DFT results

Q: What does DFT (LDA) give for Mn-decorated Σ11 (113)[11̄0] STGB of FCC Ir (Ir-site substitution, solute areal density 1.17 nm⁻²)?
A: The magnetic moment of the Mn solute is 2.45 μB.

Q: What does DFT (LDA) give for Mn solute at the Σ9 (114)[11̄0] STGB in bcc Mo (Mo-site substitution, solute areal density 2.37 nm⁻²) (remark: the functionals differ on the solute's moment)?
A: The magnetic moment of the Mn solute is 0.00 μB.